Simulation summary

Crystal, Case, Theory, Remark, Reaction energy (negative = exothermic) [eV]
regular Zn-O bond near the a-HfO2/a-InGaZnO4 interface, "0.4 Å into the amorphous HfO2 from interface 1, total charge 0, reaction: among the atoms of Zn-O + HF, a step that breaks Ga-O, Ga-O, Zn-O, Zn-O, O-H, Hf-O and Hf-O and forms Zn-O, O-H and Hf-O", r2SCAN+rVV10, one path at one site in one model; not checked against measurements, -0.15
"a Si dangling bond (backed by one Ge, one O and one Si) near the interface of HfO2/SiO2 on Si0.75Ge0.25(001) strained to Si", "0.6 Å into the Si0.75Ge0.25 from interface 1, the upper (001) face of Si0.75Ge0.25 against SiO2, total charge 0, reaction: Si-H + H′2 → Si-H′ + HH′", HSE06, one path at one site in one model; an end point may not be fully relaxed; this method missed its lab check, -0.25
vacant O site near the junction of SiO2 with the (001) surface of Si, "0.0 Å into the Si from interface 1, total charge 0, reaction: Si-Si + HF → Si-F + H-Si", HISS, one path at one site in one model; an end point may not be fully relaxed; the path dips below its end; the reactants have a lower arrangement; not checked against measurements, -0.20
silicon dangling bond with back bonds to two oxygen atoms and one silicon atom near the interface of SiO2 with Si0.75Ge0.25(110) strained to match the silicon lattice, "1.4 Å into the amorphous SiO2 from interface 1, total charge 0, reaction: Si• + NH3 → Si-NH2 + H", HSE06, "one path at one site in one model; the released atom ends up bonded, not free; an end point may not be fully relaxed; the path dips below its end; not checked against measurements", -0.47
an O vacancy near the interface of HfO2 on Si(001), "0.3 Å into the amorphous HfO2 from interface 1, the upper (001) face of Si against HfO2, total charge 0, reaction: among the atoms of the O vacancy + H2, a step that breaks Si-H, Si-H and O-Hf and forms Si-H and Si-H", RPBE, one path at one site in one model; not checked against measurements, 0.31
an O vacancy near the interface of monoclinic HfO2(001) on amorphous SiO2, "2.2 Å into the amorphous SiO2 from interface 1, total charge 0, reaction: Si-Si + H2 → Si-H + H-Si", HISS, one path at one site in one model; an end point may not be fully relaxed; may include a change elsewhere in the stack; the path dips below its end; not checked against measurements, -0.66
regular Ga-O bond near the a-HfO2/a-InGa3Zn2O8 interface, "1.6 Å into the amorphous InGa3Zn2O8 from interface 2, total charge 0, reaction: among the atoms of Ga-O + H2, a step that breaks Ga-O, In-O, In-O, Hf-O, Hf-H and H-H and forms In-H, O-Hf and O-H", HISS, one path at one site in one model; the reactants have a lower arrangement; the products have a lower arrangement; not checked against measurements, 0.79
Ga DB backed by three N atoms near the interface of Si3N4 with the polar faces of Al0.25Ga0.75N, "0.6 Å into the Al0.25Ga0.75N from interface 1, the metal face, (0001), of Al0.25Ga0.75N against Si3N4, total charge 0, reaction: Ga-H + HF → Ga-F + H2", RPBE, "one path at one site in one model; the bonds that change differ from those named; the start was held apart, and is no minimum; not checked against measurements", -2.48
Ga DB backed by three N atoms near the interface of SiO2 with the polar faces of Al0.25Ga0.75N, "0.6 Å into the Al0.25Ga0.75N from interface 1, the metal face, (0001), of Al0.25Ga0.75N against SiO2, total charge 0, reaction: among the atoms of Ga• + HF, a step that breaks O-H and forms O-H", r2SCAN, one path at one site in one model; the reactants have a lower arrangement; not checked against measurements, 0.45
Si_2O≡Si dangling bond near the interface in Si(001)/SiO2/HfO2, "0.6 Å into the Si from interface 1, the upper (001) face of Si against SiO2, total charge -1, reaction: Si-H + H in a bond of the channel → bare Si + H2", r2SCAN, one path at one site in one model; the bonds that change differ from those named; an end point may not be fully relaxed; the same calculation in HSE06 missed its lab check, -1.14
a regular Zn-O bond near the interface of amorphous SiO2 on amorphous InGaZnO4, "0.6 Å into the amorphous SiO2 from interface 1, total charge 0, reaction: among the atoms of Zn-O + NH3, a step that breaks In-O, In-O, Zn-O, Zn-O, Zn-O, Si-N and N-H and forms In-O, Zn-N, Zn-O, Zn-N and O-H", RPBE, one path at one site in one model; may include a change elsewhere in the stack; not checked against measurements, 2.72
a Si dangling bond (backed by three O) near the interface of SiO2 on the polar faces of 4H-SiC, "4.6 Å into the amorphous SiO2 from interface 1, the Si face, (0001), of 4H-SiC against SiO2, total charge 0, reaction: Si-F + H2O → Si-OH + HF", RPBE, one path at one site in one model; not checked against measurements, 0.20
an O vacancy near the interface of Si4O5N2 on Si(001), "4.7 Å into the amorphous Si4O5N2 from interface 1, total charge 0, reaction: among the atoms of Si-Si + a free H atom, a step that forms Si-H", LC-ωPBE, "one path at one site in one model; the start was held apart, and is no minimum; not checked against measurements", -3.44
near-interface oxygen vacancy in a-HfO2/a-In2O3, "1.0 Å into the amorphous HfO2 from interface 1, total charge 0, reaction: the O vacancy + H2 → 2 H on its cations", r2SCAN+rVV10, one path at one site in one model; an end point may not be fully relaxed; may include a change elsewhere in the stack; the path dips below its end; not checked against measurements, -1.11
a Ge dangling bond (backed by three O) near the interface of nitrided GeO2 on Ge(001), "5.1 Å into the amorphous GeO2 from interface 1, total charge 0, reaction: Ge• + H2 → Ge-H + H", RPBE, "one path at one site in one model; the end was held apart, and is no minimum; not checked against measurements", 1.21
an O vacancy near the interface of amorphous Al2O3 on amorphous InGaZn4O7, "5.2 Å into the amorphous Al2O3 from interface 1, total charge +1, reaction: H in the O vacancy → the vacancy + H on a nearby anion", HISS, one path at one site in one model; the products have a lower arrangement; not checked against measurements, 2.94
regular Al-O bond near the interface of amorphous Al2O3 on β-Ga2O3(-201), "1.7 Å into the amorphous Al2O3 from interface 1, total charge 0, reaction: among the atoms of Al-O + H2, a step that breaks Al-O and forms Al-H", HSE06, one path at one site in one model; an end point may not be fully relaxed; the path dips below its start; not checked against measurements, -0.23
an N dangling bond (backed by three Ga) near the interface of Al2SiO5 on GaN(0001), "1.1 Å into the GaN from interface 2, the N face, (000-1), of GaN against Al2SiO5, total charge 0, reaction: among the atoms of N• + H2, a step that breaks N-H and forms N-H", RPBE, one path at one site in one model; not checked against measurements, 0.00
N3≡Ga• dangling bond near the SiO2/GaN(1-100) interface, "0.7 Å into the GaN from interface 2, total charge 0, reaction: Ga• + H2 → Ga-H + H", LC-ωPBE, one path at one site in one model; not checked against measurements, 1.03
regular Al-O bond near the a-ZrO2/a-Al2O3 interface, "1.0 Å into the amorphous Al2O3 from interface 1, total charge 0, reaction: among the atoms of Al-O + HF, a step that breaks Zr-F, Zr-F, O-Al, O-H and Al-O and forms O-H, Al-F and Al-F", RPBE, one path at one site in one model; an end point may not be fully relaxed; not checked against measurements, -0.05
an O vacancy near the interface of amorphous Al2O3 on amorphous InGaZnO4, "6.4 Å into the amorphous InGaZnO4 from interface 1, total charge 0, reaction: the O vacancy + H2 → 2 H on its cations", HSE06, one path at one site in one model; an end point may not be fully relaxed; not checked against measurements, 0.54
"As dangling bond (backed by one Al, one Ga and one In) near the interface of Al2O3 on As-terminated In0.5Ga0.5As(001)", "1.1 Å into the In0.5Ga0.5As from interface 1, the upper As-terminated (001) face of In0.5Ga0.5As against Al2O3, total charge 0, reaction: As• + H2 → As-H + H", HISS, "one path at one site in one model; the released atom ends up bonded, not free; not checked against measurements", -0.38
near-interface oxygen vacancy in a-HfO2/a-InGaZn4O7, "0.6 Å into the amorphous InGaZn4O7 from interface 1, total charge 0, reaction: the O vacancy + H2 → 2 H on its cations", HISS, one path at one site in one model; the H2 is bound to the site; the reactants have a lower arrangement; the products have a lower arrangement; not checked against measurements, -1.43
regular Al-O bond near the a-Al2O3/a-In3GaZn2O8 interface, "0.0 Å into the amorphous Al2O3 from interface 1, total charge 0, reaction: among the atoms of Al-O + HF, a step that breaks Zn-O, Zn-O, O-H, O-Al and Al-O and forms Ga-O, Zn-O, Zn-O, Zn-O, O-H and Al-O", RPBE, one path at one site in one model; may include a change elsewhere in the stack; not checked against measurements, -0.14